clean Mo(110), surface Mo atom (bonded to 10 Mo, and to 2 C and O of the adsorbate; 0.1 Å above the adsorbate-free surface's top heavy atom) beside intact adsorbed 2,2,6,6-tetramethyl-3,5-heptanedione (enol), at a coverage of 0.65/nm² by r2SCAN+rVV10 => shortest bond length Mo-Mo 2.69 Å, longest bond length Mo-Mo 3.21 Å, shortest bond length Mo-C (to the adsorbate) 2.18 Å, longest bond length Mo-C (to the adsorbate) 2.48 Å, bond length Mo-O (to the adsorbate) 2.56 Å